TaNb2AlB8 [P6/mmm] by r2SCAN → bulk modulus B0 259 GPa
Dy2Cu(SO4)2(TeO3)2 [P-1] by r2SCAN → bulk modulus B0 60 GPa
SrPdZn2Al [Imm2] by r2SCAN → bulk modulus B0 67 GPa
LaMgPd4Al2 [R-3m] by r2SCAN → bulk modulus B0 107 GPa
FeCoPt [I4mm] by r2SCAN → bulk modulus B0 212 GPa
K2HfTeO6 [Fm-3m] by r2SCAN → bulk modulus B0 175 GPa
Y4IrAl [F-43m] by r2SCAN → bulk modulus B0 70 GPa
LuRh3B2 [P6/mmm] by r2SCAN → bulk modulus B0 232 GPa